BaNi3Se4 in P2 by r2SCAN => density 5.36 g/cm³, energy above competing phases 117 meV/atom, cohesive energy 4.00 eV/atom